{"formula": "Ru solute at the Σ5(001) twist GB in bcc Mo", "case": "1.01 solute atoms per nm²", "xc": "DFT-PBEsol", "remark": "the same calculation in r2SCAN missed its lab check", "minimum segregation energy over all sites, relative to the most stable bulk Mo site (negative if bound) [eV]": -1.09}
{"formula": "interfacial diffusion of Sn at the Mo(110)/TiN(111) coincidence interface with Ti-terminated TiN", "case": "matched at 14:13 surface cells, rotated by 0.8°, TiN strained by 0.2% and -2.7%", "xc": "RPBE", "remark": "the same calculation in r2SCAN missed its lab check; an idealized interface", "segregation energy relative to the most stable site in bulk Mo (negative = favourable) [eV]": -0.70}